Calculated properties

Within HSE06 on r2SCAN geometries, an H atom (neighbours Zn at 1.67 Å (which has 3 O), Zn at 1.71 Å (4 O); nearest O at 2.45 and 2.56 Å) at interstitial H (charge -1; as H on metal; nearest metals Zn at 1.7 Å, Zn at 1.7 Å, Zn at 2.5 Å, Zn at 2.7 Å and Zn at 2.8 Å) in amorphous In-Zn oxide (In:Zn = 1:3) (remark: such values missed their lab check, which had only other elements; a learned potential made the glass; usually not the lowest form at this charge) is found to have a quadrupole coupling C_Q of ²H of 0.056 MHz and a field-gradient asymmetry η of 0.47.